compound; case; method; remark; result
β-Si3N4(0001) surface with 6.0 OH/nm² and 6.0 NH/nm²; ordered monolayer of the silanetriol C6H8O3Si (O-H* + R-Si(OH)3 → O-Si(OH)2R* + H2O, R = phenyl), areal density 4 nm⁻², 2-molecule supercell; BEEF-vdW on rev-vdW-DF2 geometries; "this kind of calculation missed its lab check; such changes were mostly too negative; the silanes aren't cross-linked"; surface-dipole contribution to the work function change on coating (vacuum-level step, no band bending) -2.49 eV
amorphous In-Ga oxide (In:Ga = 3:1); "In atom (bonded to 4 O; to 5 O without the defect; 2.52 Å from the defect) at an O vacancy (charge +2; the missing O was bonded to 4 In; nearest metals In at 2.4 Å, In at 2.5 Å, In at 2.6 Å, In at 3.1 Å and In at 3.2 Å)"; HSE06 on r2SCAN geometries; "such values missed their lab check, which had only other elements; a learned potential made the glass; includes a lasting rearrangement of the glass"; ¹¹⁵In C_Q -188 MHz
InGaZnO4 in the amorphous phase; O atom (bonded to 2 In and 1 Ga at 1.84 to 2.14 Å), undefected host, quenched structure no. 3; HSE06 on r2SCAN geometries; "such values missed their lab check; a learned potential made the glass"; electric quadrupole coupling constant C_Q of the O-17 nucleus 5.55 MHz
gas-phase negative ion formation via e⁻ + AsOI → AsI + O⁻; -; B2GP-PLYP-D3(BJ)//ωB97X-D3(BJ); not checked against measurements; thermochemical threshold Eth(0 K) 3.64 eV
gas-phase reaction BH2(NEtMe) → BH2 + NEtMe; -; a collision-limit estimate on r2SCAN-D4//PBE0-D3(BJ); not checked against measurements; "log10(k∞,max/s⁻¹) at 200 °C -38.0; log10(k∞,max/s⁻¹) at 300 °C -28.0; log10(k∞,max/s⁻¹) at 400 °C -21.0"
SiH2(OH)-SiH2PH2 in water; dash indicates the target bond, before onset of attack; ωB97M-V/SMD//B3LYP-D4; -; "Si(central)–Si(leaving) Wiberg index 0.95; IAO charge on the central Si atom 0.87 e; charge of the departing Si atom in the intrinsic atomic orbital basis 0.33 e; HOMO energy -9.027 eV; LUMO level (possibly a diffuse orbital) 0.792 eV"
gas-phase dissociative ionization e⁻ + SeMe → Se + CH3⁺ + 2 e⁻; -; PBE0-D3(BJ)//ωB97X-D3(BJ); not checked against measurements; thermochemical threshold Eth(0 K) 12.73 eV
single cobalt adatom at a close-packed step of Cu(100); -; RPBE; the same calculation in r2SCAN+rVV10 missed its lab check on metal adatoms; E_ads at the step foot (vs. free atom, negative = bound) -3.034 eV
hydroxylated monoclinic HfO2(-111), with 2.3 terminal OH and 2.3 bridging OH per nm²; -; r2SCAN+rVV10; a thin slab's edges, which may be those of its other face; "energy of the top of the valence band relative to the vacuum level -7.00 eV; CBM vs. vacuum -2.17 eV"
abstraction reaction Al(CH3)2Cl + OH → Al(CH2)(CH3)Cl + H2O in the gas phase; -; PW6B95-D3(BJ)//ωB97X-D3(BJ); "the same calculation in ωB97M-V missed its lab check on activation energies; the saddle lies below the separated products"; ΔH‡(298 K) relative to separated reactants on the doublet surface -104.9 kJ mol⁻¹
reaction Rh(cod)(Cp)* + O* → Rh(cyclo[CH2CH2CHCHCH2CHCHCH])(Cp)* + OH* on Rh(111) precovered with 5.1 O per nm²; 1.57 nm² cell, cod: 1,5-cyclooctadiene; r2SCAN+rVV10//rev-vdW-DF2; "the same calculation in rev-vdW-DF2 missed its lab check on clean surfaces' barriers; the slab's lower magnetic state isn't used; the clean surface's cell may differ in width; it binds differently on the clean surface"; transition-state energy relative to that on the clean surface, both referenced to the gas phase 0.72 eV
reaction Al(EtCp)* → Al* + (EtCp)* on Al/Co-terminated CoAl(110); -; RPBE//rev-vdW-DF2; this method puts whole depositions too far uphill; ΔEr (each adsorbed species calculated separately) 1.09 eV